rutile titanium(IV) oxide, substitutional mercury impurity at the titanium site (HgTi), charge -1, spin 1/2, about Ci symmetry, nucleus: Ti with 6 O at 1.83 to 2.00 Å, 3.0 Å from the atom with the most spin, mean of 2 alike | DFT-HSE06 (remark: this charge is never the stable one) | principal ⁴⁷Ti hyperfine value (smallest in size) 0.78 MHz | principal ⁴⁷Ti hyperfine value (middle in size) 1.08 MHz | principal ⁴⁷Ti hyperfine value (largest in size) 1.12 MHz | core-polarization part of the isotropic ⁴⁷Ti hyperfine coupling -0.57 MHz
hafnium zirconate (Pc, No. 7), pair made of hydrogen in an interstitial position and a substitutional titanium impurity at the hafnium site (H_i–Ti_Hf), polar orthorhombic phase, Hf and Zr in alternate (001) planes, charge -2, spin 1/2, about C1 symmetry, nucleus: Ti with 7 O at 2.05 to 2.51 Å, part of the defect and with the most spin | DFT-HSE06 (remark: transition-metal guests' couplings missed their lab check; much of the isotropic part may be the PAW potential's error; the orbital term is left out, and may be large) | principal ⁴⁷Ti hyperfine value (smallest in size) 20.4 MHz | principal ⁴⁷Ti hyperfine value (middle in size) 37.4 MHz | principal ⁴⁷Ti hyperfine value (largest in size) 81.2 MHz | core-polarization part of the isotropic ⁴⁷Ti hyperfine coupling 62.4 MHz